Computed values

MACE-MPA-0 (machine-learned potential) gives BaSrHf3Se8 (Cm) an atomic volume of 30.5 Å3/atom.
r2SCAN gives As1 Na3 S4 (I-43m) an atomic volume of 21.7 Å3/atom.